With DFT (PBEsol), we obtain for rutile-type IrO2 ([001] axis strained uniaxially by +3%) a c-axis resistivity–mean free path product of 14.78 10⁻¹⁶ Ω m², a strain energy per atom of 15.39 meV/atom and a uniaxial stress σ (positive in tension) of 15.91 GPa.
With r2SCAN meta-GGA, we obtain for ZrTaV2Ge2 [P4mm] a c-axis resistivity–mean free path product of 37.02 10⁻¹⁶ Ω m².
Calculations on CaRh3InGe [#187] with DFT (PBEsol) yield a c-axis resistivity–mean free path product of 5.314 10⁻¹⁶ Ω m², a νH of 0.326, a polycrystalline longitudinal sound velocity of 4.952 km s⁻¹, a speed of sound (shear waves, polycrystal) of 2.517 km s⁻¹ and a Debye temperature (elastic) of 319.3 K.
Calculations on Pt3Te2 [#155] with r2SCAN meta-GGA yield a c-axis resistivity–mean free path product of 23.76 10⁻¹⁶ Ω m².
Calculations on PtAuAg2 [#187] with r2SCAN meta-GGA yield a c-axis resistivity–mean free path product of 14.73 10⁻¹⁶ Ω m².
Calculations on Hf2PdPt3 [#99] (lattice fixed to that of Hf2PdAu3) with DFT (PBEsol) yield a c-axis resistivity–mean free path product of 18.51 10⁻¹⁶ Ω m².
With optB88-vdW, we obtain for TaZn [P4/mmm] a c-axis resistivity–mean free path product of 22.79 10⁻¹⁶ Ω m².
With r2SCAN meta-GGA, we obtain for Y2RuNi [#123] a c-axis resistivity–mean free path product of 12.62 10⁻¹⁶ Ω m².
With r2SCAN meta-GGA, we obtain for NbIrNiZn [#119] (remark: doubtful: two programs disagree under PBEsol) a c-axis resistivity–mean free path product of 63.06 10⁻¹⁶ Ω m².
With DFT (PBEsol), we obtain for Lu2In [P63/mmc] a c-axis resistivity–mean free path product of 9.556 10⁻¹⁶ Ω m².
With DFT (PBEsol), we obtain for BaLaNi2As2 [P-3m1] a c-axis resistivity–mean free path product of 341.7 10⁻¹⁶ Ω m², a νH of 0.301, a polycrystalline longitudinal sound velocity of 4.410 km s⁻¹, a speed of sound (shear waves, polycrystal) of 2.352 km s⁻¹ and a Debye temperature (elastic) of 281.4 K.
With DFT (PBEsol), we obtain for TaAgGa [#129] (lattice fixed to that of VAgGa) a c-axis resistivity–mean free path product of 47.33 10⁻¹⁶ Ω m².